Calculated properties

Within DFT-PBEsol, TaTi5C4Si2 (P3m1) is found to have an electrical resistivity at 300 K of 23.8 μΩ cm.
Within SevenNet-0 (machine-learned potential), Cs2HgSe (Fm-3m, No. 225) is found to have a shear modulus (VRH average) of 7.17 GPa, a VRH Young's modulus of 18.62 GPa, a C11 of 20.96 GPa, a C12 of 12.59 GPa, a C44 of 10.27 GPa and a Hill-averaged Poisson ratio of 0.298.
TaMnIr2 (I-4m2, No. 119) was studied in DFT-HSE06 (remark: not the ground state), where its C13 equals 178.5 GPa, its C33 equals 341.1 GPa, its C44 equals 110.3 GPa, its maximum local spin moment equals 4.117 μB, its Hill-averaged Poisson ratio equals 0.358 and its polycrystalline P-wave velocity equals 4.553 km s⁻¹.
Al4NP2Bi (Pmm2) (on the lattice of Ga4NP2Bi) was studied in r²SCAN+rVV10, where its theoretical band gap Eg equals 0.00 eV.
Within DFT-r2SCAN, TaIr2Cu (P4/mmm, No. 123) (on the lattice of TaCo2Cu) is found to have a phonon contribution to the basal-plane electrical resistivity at room temperature of 5.373 μΩ cm, a c-axis ρe-ph at room temperature of 7.265 μΩ cm, an electron-phonon coupling constant λ of 0.116 and an average distance an electron travels between collisions at room temperature of 45.93 nm.
Nb2RhSi2 (P4/mbm, No. 127) was studied in DFT-PBEsol, where its electrical resistivity at 300 K equals 69.3 μΩ cm.
Cs2CdS2 (Ibam) was studied in MACE-MPA-0 (machine-learned potential), where its lowest Γ-point phonon frequency excluding acoustic modes (imaginary reported as negative) equals 35.91 cm-1.
Sc3Pt2Mg (P4/mmm, No. 123) was studied in DFT-r2SCAN, where its atomic volume equals 19.3 Å^3/atom.
Rb2NaIrCl6 (Fm-3m, No. 225) was studied in MACE-MPA-0+D3(BJ) (machine-learned potential), where its polycrystalline P-wave velocity equals 3.409 km s⁻¹, its vt (polycrystal) equals 1.926 km s⁻¹ and its elastic Debye temperature θD equals 214.6 K.
TiTaPtAl3 (Amm2) was studied in vdW-DF3-opt1, where its atomic volume equals 15.5 Å^3/atom.
Within DFT-HSE06, Ba3Sc4O9 (R-3, No. 148) is found to have an atomic volume of 14.3 Å^3/atom.
WMoSn (I4/mmm) (+1% biaxial strain in the (001) plane) was studied in DFT-r2SCAN, where its lattice parameter a equals 3.228 Å, its c equals 21.78 Å, its mass density equals 11.66 g cm⁻³, its ⟨dNN⟩ equals 2.745 Å, its distance from tungsten to the closest atom in its first coordination shell equals 2.691 Å and its longest W–X distance (X = first-shell neighbor) equals 3.228 Å.
Nb4Mo (I4/m, No. 87) (+0.5% biaxial strain in the (001) plane) was studied in DFT-r2SCAN, where its out-of-plane strain ε⊥ for the (001) orientation equals -0.533 %.
Within DFT-PBEsol, MgAgCu2 (I4/mmm, No. 139) is found to have a mean density of states in a window of roughly ±0.2 eV centred on EF of 0.297 states/eV per atom, an average Fermi velocity of 11.43 10⁵ m/s, a shear modulus (VRH average) of 41.38 GPa, a VRH Young's modulus of 110.0 GPa, a C11 of 135.0 GPa and a C12 of 85.82 GPa.
Sn4ZnPbS2Te4 (Cm) was studied in DFT-r2SCAN, where its vt (polycrystal) equals 1.324 km s⁻¹ and its elastic Debye temperature θD equals 139.2 K.
ordered MgS0.2Se0.8 (Immm, No. 71) (at 6 GPa) was studied in DFT-r2SCAN, where its longest S–X distance (X = first-shell neighbor) equals 2.640 Å and its change in cell volume equals -7.152 %.
Ta3Co (P4/mmm, No. 123) was studied in PET-OMat-S (machine-learned potential), where its B0 equals 198 GPa.
Fe2CoIr6 (P-31m, No. 162) (+1.5% biaxial strain in the (0001) plane) was studied in WC, where its theoretical band gap Eg equals 0.00 eV.
Within PET-MAD-S 1.6 (machine-learned potential), KAg2AsCl6 (R-3) is found to have an atomic volume of 28.8 Å^3/atom.
BaZnPt2O6 (Amm2, No. 38) was studied in DFT-PBEsol, where its atomic volume equals 12.6 Å^3/atom.
GaAlNAs (Pmn21, No. 31) was studied in vdW-DF-cx, where its atomic volume equals 16.0 Å^3/atom.
Within DFT-PBEsol, Ca3Zn5O8 (P3m1, No. 156) is found to have an orientationally averaged effective hole mass (harmonic average) of 1.174 m_0, a shear modulus (VRH average) of 23.26 GPa, a VRH Young's modulus of 65.12 GPa, a C11 of 150.2 GPa and a C12 of 86.68 GPa.
Within DFT-PBEsol, PdAuIn2 (P-3m1, No. 164) (+3% biaxial strain in the (0001) plane) is found to have a lowest Γ-point phonon frequency excluding acoustic modes (imaginary reported as negative) of 78.31 cm-1.
Within DFT-PBEsol, TiRuIrPt (Pmmm, No. 47) is found to have an atomic volume of 14.1 Å^3/atom.
Sc3Si (Pm-3m) (on the lattice of Sc3Ga) was studied in TPSS, where its theoretical band gap Eg equals 0.00 eV.
Within PET-MAD-S 1.6 (machine-learned potential), In2Si2S3O3 (P1) (+2% uniaxial strain along [001]) (remark: without LO-TO splitting) is found to have a highest optical phonon frequency at Γ of 836 cm-1.
Within DFT-r2SCAN, B2NP (P-4m2, No. 115) is found to have a lattice parameter a of 2.902 Å, a c of 4.136 Å, a mass density of 3.175 g cm⁻³, a ⟨dNN⟩ of 1.738 Å, a distance from boron to the closest atom in its first coordination shell of 1.688 Å and a longest B–X distance (X = first-shell neighbor) of 1.886 Å.
Within PET-OMAD-S (machine-learned potential), GaVO4 (gallium vanadate) (Cmcm, No. 63) is found to have an atomic volume of 11.5 Å^3/atom.
Within HISS, LuCoSi (P4/nmm, No. 129) is found to have a theoretical band gap Eg of 0.00 eV.
Mo2CoP (Amm2, No. 38) (on the lattice of Ta2CoP) was studied in DFT-r2SCAN, where its mean density of states in a window of roughly ±0.2 eV centred on EF equals 0.347 states/eV per atom, its average Fermi velocity equals 2.405 10⁵ m/s, its direction-averaged ωp equals 1.960 eV and its direction-averaged ρλ equals 42.74 10⁻¹⁶ Ω m².
MnCoAl4 (P4/mmm, No. 123) was studied in DFT-r2SCAN, where its theoretical band gap Eg equals 0.00 eV.
YTeI (P4/nmm) was studied in vdW-DF2 (remark: without LO-TO splitting), where its highest optical phonon frequency at Γ equals 159 cm-1.